Formula & System & Functional & Remark & Result \\
\hline
amorphous oxide of In and Zn in the atomic ratio 1:2 & Zn atom (bonded to 3 O at 1.89 to 1.93 Å), defect-free quenched configuration #7 & r2SCAN with semicore states & such values missed their lab check; a learned potential made the glass & ⁶⁷Zn quadrupolar coupling constant C_Q 53.4 MHz \\
amorphous In-Ga-Zn-O (In:Ga:Zn = 1:2:1) & Zn atom (bonded to 4 O at 1.93 to 2.04 Å) (the lower in coupling of 2 such), defect-free quenched configuration #5 & LAK on r2SCAN geometries & such values missed their lab check; a learned potential made the glass & ⁶⁷Zn quadrupolar coupling constant C_Q 13.1 MHz \\
amorphous In-Ga-Zn-O (In:Ga:Zn = 3:1:2) & Zn atom (bonded to 4 O; 2.99 Å from the defect) at interstitial H (charge -1; as a hydroxyl; nearest metals Zn at 2.6 Å, In at 2.8 Å, Ga at 2.8 Å, In at 2.8 Å and Zn at 2.9 Å) & DFT (r2SCAN) & such values missed their lab check; a learned potential made the glass; it may ionize in a larger cell; metals trap two of the electrons, and in HSE06 such forms are almost never as stable as charge +1 & ⁶⁷Zn quadrupolar coupling constant C_Q 34.2 MHz; η$_{Q}$ 0.71 \\
amorphous In-Ga-Zn-O (In:Ga:Zn = 1:1:4) & Zn atom (bonded to 4 O; 3.25 Å from the defect) at interstitial H (charge +1; as a hydroxyl; nearest metals Zn at 2.4 Å, In at 2.5 Å, Zn at 2.5 Å, In at 2.6 Å and Zn at 2.7 Å) & LAK on r2SCAN geometries & such values missed their lab check; a learned potential made the glass; includes a lasting rearrangement of the glass & ⁶⁷Zn quadrupolar coupling constant C_Q 37.3 MHz \\
amorphous oxide of Ga and Zn in the atomic ratio 1:2 & Zn atom (bonded to 4 O; 3.54 Å from the defect) at an O vacancy (charge 0; the missing O was bonded to 1 Ga and 3 Zn; nearest metals Zn at 1.7 Å, Zn at 1.8 Å, Zn at 1.9 Å, Ga at 3.0 Å and Zn at 3.2 Å) & HSE06 on r2SCAN geometries & such values missed their lab check; a learned potential made the glass; includes a lasting rearrangement of the glass & ⁶⁷Zn quadrupolar coupling constant C_Q -43.5 MHz \\
amorphous oxide of Ga and Zn in the atomic ratio 1:5 & Zn atom (bonded to 4 O; to 5 O without the defect; 2.44 Å from the defect) at an O vacancy (charge +2; the missing O was bonded to 1 Ga and 3 Zn; nearest metals Zn at 2.0 Å, Zn at 2.4 Å, Zn at 2.6 Å, Ga at 2.6 Å and Zn at 3.0 Å) & HSE06 on r2SCAN geometries & such values missed their lab check; a learned potential made the glass & ⁶⁷Zn quadrupolar coupling constant C_Q 29.4 MHz \\
amorphous In-Ga-Zn-O (In:Ga:Zn = 5:1:6) & Zn atom (bonded to 4 O; 2.04 Å from the defect) at an O vacancy holding two H (charge +2; as one H on metal and a hydroxyl; the missing O was bonded to 4 Zn; nearest metals Zn at 1.9 Å, Zn at 1.9 Å, Zn at 2.0 Å, Zn at 2.0 Å and Ga at 3.6 Å) & DFT (r2SCAN) & such values missed their lab check; a learned potential made the glass & ⁶⁷Zn quadrupolar coupling constant C_Q 37.2 MHz; η$_{Q}$ 0.30 \\
amorphous oxide of Ga and Zn in the atomic ratio 1:1 & Zn atom (bonded to 5 O at 2.01 to 2.25 Å), defect-free quenched configuration #7 & r2SCAN with semicore states & such values missed their lab check; a learned potential made the glass & ⁶⁷Zn quadrupolar coupling constant C_Q 16.0 MHz \\
amorphous In-Zn oxide (In:Zn = 2:1) & Zn atom (bonded to 3 O at 1.87 to 1.97 Å), defect-free, quenched sample 6 & LAK on r2SCAN geometries & such values missed their lab check; a learned potential made the glass & ⁶⁷Zn quadrupolar coupling constant C_Q 50.4 MHz \\
amorphous oxide of In and Zn in the atomic ratio 1:1 & Zn atom (bonded to 4 O and 1 H; to 4 O without the defect; 1.74 Å from the defect) at an O vacancy holding one H (charge -1; as H on metal; the missing O was bonded to 1 In and 2 Zn; nearest metals Zn at 1.7 Å, Zn at 1.9 Å, In at 2.1 Å, Zn at 3.3 Å and Zn at 3.5 Å) & HSE06 on r2SCAN geometries & such values missed their lab check; a learned potential made the glass; it may ionize in a larger cell; metals trap two of the electrons, and in HSE06 such forms are almost never as stable as charge +1 & ⁶⁷Zn quadrupolar coupling constant C_Q -23.8 MHz \\
amorphous oxide of In and Zn in the atomic ratio 5:1 & Zn atom (bonded to 5 O; 2.94 Å from the defect) at an O vacancy holding one H (charge +1; as H on metal; the missing O was bonded to 3 In; nearest metals In at 2.0 Å, In at 2.3 Å, In at 2.3 Å, Zn at 3.0 Å and In at 3.4 Å) & LAK on r2SCAN geometries & such values missed their lab check; a learned potential made the glass & ⁶⁷Zn quadrupolar coupling constant C_Q 13.6 MHz \\
amorphous In-Zn oxide (In:Zn = 1:3) & Zn atom (bonded to 4 O; 3.07 Å from the defect) at an O vacancy with one H 3.4 Å away (charge -1; as H on metal; the missing O was bonded to 3 In and 1 Zn; the metals nearest to the vacant site are In at 1.7 Å, Zn at 2.0 Å, Zn at 2.2 Å, Zn at 2.7 Å and Zn at 3.0 Å) & HSE06 on r2SCAN geometries & such values missed their lab check; a learned potential made the glass; it may ionize in a larger cell; metals trap two of the electrons, and in HSE06 such forms are almost never as stable as charge +1 & ⁶⁷Zn quadrupolar coupling constant C_Q 12.2 MHz \\